When the reaction SiH(NMe2)3 → SiH(NMe2)2* + NMe2* (dissociative adsorption) on bare ZrO₂(1̄11) (monoclinic) (computational cell spanning 1.33 nm^2) is calculated with r2SCAN+rVV10, the length of the new Si-O bond in the product is 1.63 Å and the length of the new N-Zr bond in the product is 2.13 Å.

We ran DFT-r2SCAN on an In atom (bonded to 5 O; 3.98 Å from the defect) at an O vacancy with one H 3.9 Å away (charge -1; as H on metal; the missing O was bonded to 2 Ga and 1 Zn; the metals nearest to the vacant site are Ga at 1.3 Å, Ga at 2.1 Å, In at 2.1 Å, Ga at 3.3 Å and Ga at 3.4 Å) in a-InGaZnO (In:Ga:Zn = 1:2:1) (remark: not checked against measurements; a learned potential made the glass; metals trap two of the electrons, and in HSE06 such forms are almost never as stable as charge +1; without the cell's charged background, about 0.2 eV higher per unit of positive charge; with the core hole its sign may differ) and found that its initial-state In 1s binding-energy shift (relative to its element's mean in the defect-free film) is 0.07 eV and its initial-state In 1s binding-energy shift (relative to the same atom without the defect) is -0.01 eV.

When the reactant complex of the gas-phase abstraction Ir(EtCp)(CO)2 + O → Ir(cyclo[C(CH2CH2)CHCHCHCH])(CO)2 + OH (spin triplet) is calculated with PBE0-D3(BJ)//ωB97X-D3(BJ) (remark: not checked against measurements), the enthalpy at 298 K relative to the separated reactants is -54.2 kJ/mol.

When an In atom (in CH3In; bonded to C, and to 4 O of the surface) of the adsorbed product of the step O-H* + O-InMe2* → (O)2InMe* + CH4 (earlier: InMe3 binds at O-H and loses Me as CH4) on hydroxylated rutile SnO2(110), with 4.7 terminal OH and 4.7 bridging OH per nm² (coverage 0.78 per nm²) is calculated with PBEsol ΔSCF on r2SCAN+rVV10 geometries (remark: its lab check passed, but had no case like this; its calibration, in a metal, may not carry over; the product may have lower forms), the core-level In 3d5/2 binding energy (from the vacuum level of the adsorbate-free surface, calibrated to one measured line) is 450.15 eV.

We ran DFT-HSE06 on the C_O-Zr_Hf associate in monoclinic HfO₂ (P2₁/c) (charge +3, spin 1/2, on the O site with 3 Hf at a mean 2.08 Å, about C1 symmetry, nucleus: Hf with 7 O at 2.07 to 2.20 Å, 2.91 Å from the atom with the most spin) (remark: the isotropic part lacks core polarization) and found that its isotropic ¹⁷⁷Hf hyperfine coupling a is 14.9 MHz and its axial ¹⁷⁷Hf hyperfine coupling b (A∥ = a + 2b) is 1.74 MHz.

When the reaction P(SiH3)3(g) + Cl* → P(SiH3)2* + SiH3Cl(g) (exchange with a surface group; the two bonds swap partners) at a surface Si atom on 2×1-reconstructed silicon (001) surface passivated with chlorine (computational cell spanning 2.36 nm^2) is calculated with HSE06-D3(BJ)//r2SCAN+rVV10 (remark: not checked against measurements), the activation barrier (from the adsorbed state) is 1.16 eV, the transition-state energy (relative to the separated reactants) is 0.73 eV and the reverse barrier (from the adsorbed products) is 0.69 eV.

When RhCl(PF₃) + HF → RhHClF(PF₃) (gas phase, oxidative addition) is calculated with transition-state theory with Eckart tunneling on ωB97M-V//ωB97X-D3(BJ) (remark: this method missed its lab check on rates; needs a change of spin, so may be far slower; another path, which needs no crossing of spins, may set the rate; may be far slower at low pressure), the log10 of the reaction probability per collision (100 °C, singlet path, high-pressure limit) is -9.1, the log10 of the reaction probability per collision (200 °C, singlet path, high-pressure limit) is -8.1, the log10 of the reaction probability per collision (300 °C, singlet path, high-pressure limit) is -7.4 and the log10 of the reaction probability per collision (400 °C, singlet path, high-pressure limit) is -6.9.

We ran DFT-r2SCAN on diffusion of the pair of substitutional Pt and a vacancy on Ni sites along the Σ5 (310)[001] symmetric tilt grain boundary in CsCl-type NiAl (remark: not checked against measurements; a lower path may exist) and found that its migration barrier (along [001]) is 1.82 eV.